1. Li2Ba2PAs (Pmm2): PET-MAD-S 1.6 (machine-learned potential) bulk elastic modulus 37 GPa
2. calcium hexaboride (Pm-3m), +2.4% biaxial strain in the (110) plane: PBE+D4 (remark: doubtful: it includes the strain energy of another functional's geometry) elastic strain energy 15.07 meV per atom